{"compound": "Q³ α-cristobalite SiO2(101) surface (4.9 SiOH nm⁻²)", "system": "band of the bend of OH bonded to Si (mixed with the Si-O stretch of OH bonded to Si; 3 modes per cell) at the reacting site after the step O-HfCl3* + O → O-HfOCl2* + Cl (earlier: HfCl4 binds at O-H and loses Cl as HCl), cell area 1.6 nm²", "method": "rev-vdW-DF2", "remark": "such values missed their lab check in r2SCAN+rVV10; the product may have lower forms", "intensity-weighted ⟨ν̃_harm⟩ [cm-1]": 895}